Computed values

collision-limit rate theory on CCSD(T)//ωB97X-D3(BJ) predicts that the ligand-exchange pathway from Ti(CH3)3I + Al(CH3)3 to Ti(CH3)4 + Al(CH3)2I in the gas phase (remark: not checked against measurements; no saddle was found, and the real rate may be far lower) has a log10 of the upper-bound bimolecular rate constant in cm³/(molecule·s) at 100 °C (high-pressure limit) of -14.4, a log10 of the upper-bound bimolecular rate constant in cm³/(molecule·s) at 200 °C (high-pressure limit) of -13.3, a log10 of the upper-bound bimolecular rate constant in cm³/(molecule·s) at 300 °C (high-pressure limit) of -12.6 and a log10 of the upper-bound bimolecular rate constant in cm³/(molecule·s) at 400 °C (high-pressure limit) of -12.0.
collision-limit rate theory on CCSD(T)//ωB97X-D3(BJ) predicts that the gas-phase protolysis GaF3 + H2O2 → Ga(OOH)F2 + HF (remark: the same calculation in ωB97M-V missed its lab check on rates; no saddle was found, and the real rate may be far lower) has a log10 of the upper-bound bimolecular rate constant in cm³/(molecule·s) at 100 °C (high-pressure limit) of -11.9, a log10 of the upper-bound bimolecular rate constant in cm³/(molecule·s) at 200 °C (high-pressure limit) of -11.3, a log10 of the upper-bound bimolecular rate constant in cm³/(molecule·s) at 300 °C (high-pressure limit) of -11.0 and a log10 of the upper-bound bimolecular rate constant in cm³/(molecule·s) at 400 °C (high-pressure limit) of -10.7.
collision-limit rate theory on PBE0-D3(BJ)//ωB97X-D3(BJ) gives Al(CH3O)2Cl + CH3OH → Al(CH3O)3 + HCl (gas-phase protonolysis) (remark: the same calculation in ωB97M-V missed its lab check on rates; no saddle was found, and the real rate may be far lower) a log10 of the upper-bound bimolecular rate constant in cm³/(molecule·s) at 100 °C (high-pressure limit) of -14.6, a log10 of the upper-bound bimolecular rate constant in cm³/(molecule·s) at 200 °C (high-pressure limit) of -13.7, a log10 of the upper-bound bimolecular rate constant in cm³/(molecule·s) at 300 °C (high-pressure limit) of -13.2 and a log10 of the upper-bound bimolecular rate constant in cm³/(molecule·s) at 400 °C (high-pressure limit) of -12.7.
collision-limit rate theory on PW6B95-D3(BJ)//ωB97X-D3(BJ) gives Hf(OH)2F2 + H2O → Hf(OH)3F + HF (gas-phase protonolysis) (remark: the same calculation in ωB97M-V missed its lab check on rates; no saddle was found, and the real rate may be far lower) a log10 of the upper-bound bimolecular rate constant in cm³/(molecule·s) at 100 °C (high-pressure limit) of -16.2, a log10 of the upper-bound bimolecular rate constant in cm³/(molecule·s) at 200 °C (high-pressure limit) of -14.7, a log10 of the upper-bound bimolecular rate constant in cm³/(molecule·s) at 300 °C (high-pressure limit) of -13.6 and a log10 of the upper-bound bimolecular rate constant in cm³/(molecule·s) at 400 °C (high-pressure limit) of -12.9.
collision theory for hard spheres 5 Å across predicts that the gas-phase protolysis Sc(Me-amd)3 + HI → Sc(Me-amd)2I + HMe-amd (HMe-amd: N,N'-dimethylacetamidine, Me-amd: N,N'-dimethylacetamidinate) (remark: not checked against measurements; no saddle was found, and the real rate may be far lower) has a log10 of the upper-bound bimolecular rate constant in cm³/(molecule·s) at 100 °C (high-pressure limit) of -9.6, a log10 of the upper-bound bimolecular rate constant in cm³/(molecule·s) at 200 °C (high-pressure limit) of -9.6, a log10 of the upper-bound bimolecular rate constant in cm³/(molecule·s) at 300 °C (high-pressure limit) of -9.5 and a log10 of the upper-bound bimolecular rate constant in cm³/(molecule·s) at 400 °C (high-pressure limit) of -9.5.
collision-limit rate theory on CCSD(T)//ωB97X-D3(BJ) gives the gas-phase protolysis InF3 + (CH3)2NNH2 → In(CH3N(CH3)NH)F2 + HF (remark: the same calculation in ωB97M-V missed its lab check on rates; no saddle was found, and the real rate may be far lower; the pair may be trapped as a complex) a log10 of the upper-bound bimolecular rate constant in cm³/(molecule·s) at 100 °C (high-pressure limit) of -10.8, a log10 of the upper-bound bimolecular rate constant in cm³/(molecule·s) at 200 °C (high-pressure limit) of -10.7, a log10 of the upper-bound bimolecular rate constant in cm³/(molecule·s) at 300 °C (high-pressure limit) of -10.7 and a log10 of the upper-bound bimolecular rate constant in cm³/(molecule·s) at 400 °C (high-pressure limit) of -10.6.
collision-limit rate theory on r2SCAN-D4//ωB97X-D3(BJ) predicts that the gas-phase ligand exchange HfH2(CH3O)2 + BH3 → HfH3(CH3O) + BH2OCH3 (remark: not checked against measurements; no saddle was found, and the real rate may be far lower; the pair may be trapped as a complex) has a log10 of the upper-bound bimolecular rate constant in cm³/(molecule·s) at 100 °C (high-pressure limit) of -16.9, a log10 of the upper-bound bimolecular rate constant in cm³/(molecule·s) at 200 °C (high-pressure limit) of -15.2, a log10 of the upper-bound bimolecular rate constant in cm³/(molecule·s) at 300 °C (high-pressure limit) of -14.2 and a log10 of the upper-bound bimolecular rate constant in cm³/(molecule·s) at 400 °C (high-pressure limit) of -13.4.
collision-limit rate theory on ωB97M-V//ωB97X-D3(BJ) gives TiH2F2 + H2 → TiH3F + HF (gas-phase protonolysis) (remark: this method missed its lab check on rates; no saddle was found, and the real rate may be far lower) a log10 of the upper-bound bimolecular rate constant in cm³/(molecule·s) at 100 °C (high-pressure limit) of -39.0, a log10 of the upper-bound bimolecular rate constant in cm³/(molecule·s) at 200 °C (high-pressure limit) of -32.5, a log10 of the upper-bound bimolecular rate constant in cm³/(molecule·s) at 300 °C (high-pressure limit) of -28.2 and a log10 of the upper-bound bimolecular rate constant in cm³/(molecule·s) at 400 °C (high-pressure limit) of -25.2.
collision-limit rate theory on PBE0-D3(BJ)//ωB97X-D3(BJ) predicts that the ligand-exchange pathway from CuI + Al(CH3)2Cl to CuCl + Al(CH3)2I in the gas phase (remark: not checked against measurements; no saddle was found, and the real rate may be far lower; the pair may be trapped as a complex) has a log10 of the upper-bound bimolecular rate constant in cm³/(molecule·s) at 100 °C (high-pressure limit) of -17.3, a log10 of the upper-bound bimolecular rate constant in cm³/(molecule·s) at 200 °C (high-pressure limit) of -15.6, a log10 of the upper-bound bimolecular rate constant in cm³/(molecule·s) at 300 °C (high-pressure limit) of -14.5 and a log10 of the upper-bound bimolecular rate constant in cm³/(molecule·s) at 400 °C (high-pressure limit) of -13.7.
collision theory for hard spheres 5 Å across predicts that the gas-phase SiH2Cl2 oxidative addition to Rh(Me-amd)(CO) (product Rh(Me-amd)(SiH2Cl)Cl(CO)) (Me-amd: N,N'-dimethylacetamidinate) (remark: not checked against measurements; no saddle was found, and the real rate may be far lower; may be far slower at low pressure) has a log10 of the upper-bound bimolecular rate constant in cm³/(molecule·s) at 100 °C (high-pressure limit) of -9.6, a log10 of the upper-bound bimolecular rate constant in cm³/(molecule·s) at 200 °C (high-pressure limit) of -9.5, a log10 of the upper-bound bimolecular rate constant in cm³/(molecule·s) at 300 °C (high-pressure limit) of -9.5 and a log10 of the upper-bound bimolecular rate constant in cm³/(molecule·s) at 400 °C (high-pressure limit) of -9.4.
collision-limit rate theory on CCSD(T)//ωB97X-D3(BJ) gives the gas-phase abstraction Si(CH3)3(N(CH3)2) + Br → Si(CH3)3(N(CH2)(CH3)) + HBr (remark: this method's rates of abstraction were about tenfold off measurements; no saddle was found, and the real rate may be far lower) a log10 of the upper-bound bimolecular rate constant in cm³/(molecule·s) at 100 °C (high-pressure limit) of -9.9, a log10 of the upper-bound bimolecular rate constant in cm³/(molecule·s) at 200 °C (high-pressure limit) of -9.6, a log10 of the upper-bound bimolecular rate constant in cm³/(molecule·s) at 300 °C (high-pressure limit) of -9.5 and a log10 of the upper-bound bimolecular rate constant in cm³/(molecule·s) at 400 °C (high-pressure limit) of -9.4.
collision-limit rate theory on PBE0-D3(BJ)//ωB97X-D3(BJ) gives In(NH2)2F + NH3 → In(NH2)3 + HF (gas-phase protonolysis) (remark: the same calculation in ωB97M-V missed its lab check on rates; no saddle was found, and the real rate may be far lower) a log10 of the upper-bound bimolecular rate constant in cm³/(molecule·s) at 100 °C (high-pressure limit) of -18.3, a log10 of the upper-bound bimolecular rate constant in cm³/(molecule·s) at 200 °C (high-pressure limit) of -16.4, a log10 of the upper-bound bimolecular rate constant in cm³/(molecule·s) at 300 °C (high-pressure limit) of -15.1 and a log10 of the upper-bound bimolecular rate constant in cm³/(molecule·s) at 400 °C (high-pressure limit) of -14.2.
collision-limit rate theory on r2SCAN-D4//ωB97X-D3(BJ) predicts that the ligand-exchange pathway from HfH2F2 + BH3 to HfH3F + BH2F in the gas phase (remark: not checked against measurements; no saddle was found, and the real rate may be far lower; the pair may be trapped as a complex) has a log10 of the upper-bound bimolecular rate constant in cm³/(molecule·s) at 100 °C (high-pressure limit) of -22.6, a log10 of the upper-bound bimolecular rate constant in cm³/(molecule·s) at 200 °C (high-pressure limit) of -19.7, a log10 of the upper-bound bimolecular rate constant in cm³/(molecule·s) at 300 °C (high-pressure limit) of -17.8 and a log10 of the upper-bound bimolecular rate constant in cm³/(molecule·s) at 400 °C (high-pressure limit) of -16.4.